DFT results

Task: estimate the PBEsol result for tetragonal Mn₂Cu₂Cd₂AlIn (P4mm) (1 + 1 superlattice).
Answer: V/N 15.3 Å^3/atom

Q: What does PBE give for tetragonal Fe₄CoCuNi₂ (P4/mmm) (1 + 1 superlattice)?
A: The mean density of states in a window of roughly ±0.4 eV centred on E_F is 0.961 states/eV per atom, the spin polarization near the Fermi level is -48.66 % and the largest atomic spin magnetic moment is 2.634 μB.

Task: estimate the LDA result for a sheet of SnSeTe (two layers, parallel, Te over Se) (remark: doubtful).
Answer: work function Φ 5.32 eV

Q: What does MACE-MPA-0 (machine-learned potential) give for trigonal tin monophosphide (P-3m1) (remark: doubtful: it relaxed to a cell whose proportions differ from the given one's by over 8%)?
A: The V/N is 25.1 Å^3/atom.

Task: estimate the PBE+D3(BJ) result for an atomically thin sheet of SnSSe (two layers, parallel, Se over Se) (remark: doubtful).
Answer: conduction band minimum below the vacuum level 5.55 eV

Task: estimate the PBE+D3(BJ) result for an atomically thin sheet of InGaS₂ (two layers, parallel, S over Ga).
Answer: bilayer E_bind per unit area 0.283 J/m2

Task: estimate the r²SCAN result for AlInMnNi (P4mm) (1 + 1 superlattice) (remark: doubtful: it includes the strain energy of another functional's geometry).
Answer: heat of formation -0.26 eV/atom

Q: What does SevenNet-0 (machine-learned potential) give for orthorhombic Sc₂TaNbO₈ (Pmmm) (1 + 1 superlattice)?
A: The arithmetic mean of the Voigt and Reuss shear moduli is 78.06 GPa and the Young's modulus E in the Hill approximation is 204.3 GPa.

Q: What does PBE0@PBE give for orthorhombic InGaAsP (Pmm2) (1 + 1 superlattice)?
A: The calculated E_g is 1.37 eV.

Q: What does PBEsol give for 4H-zinc monosulfide?
A: The lattice parameter a is 3.783 Å, the lattice constant c is 12.38 Å, the ρ_calc is 4.218 g/cc, the mean nearest-neighbor separation is 2.317 Å and the mean bond length at the S site for 4-fold coordination is 2.318 Å.
In experiments on ZnS (P63mc), a = 3.82, c = 12.48 Å (4H). In experiments on ZnS (phase not stated), the density is 4.09 g/cm³ (298 K, CVD).

Task: estimate the PBE+D3(BJ) result for a sheet of TaSe2 (two layers, turned 180°, Se over Se).
Answer: work function Φ 5.39 eV

Task: estimate the PBE result for orthorhombic MoWGe₂Si₂ (Amm2) (1 + 1 superlattice).
Answer: mean density of states in a window of roughly ±0.4 eV centred on E_F 0.180 states/eV per atom

Q: What does MACE-MPA-0 (machine-learned potential) give for tetragonal AlCdC₂Ni₆ (P4/mmm) (1 + 1 superlattice)?
A: The bulk modulus B_0 is 179 GPa.

Q: What does LDA give for an atomically thin sheet of WSSe (two layers, turned 180°, S over a hollow) (remark: doubtful)?
A: The valence band maximum below the vacuum level is 4.63 eV.

Task: estimate the r²SCAN+D3(BJ) result for an atomically thin sheet of WSTe (two layers, parallel, S over W) (remark: doubtful: the gap is so narrow that the bands may be crossed or inverted).
Answer: calculated E_g^dir 0.465 eV

Q: What does PET-OMat-S (machine-learned potential) give for In2GaSb3 (I-4m2)?
A: The heat of formation is -0.11 eV/atom.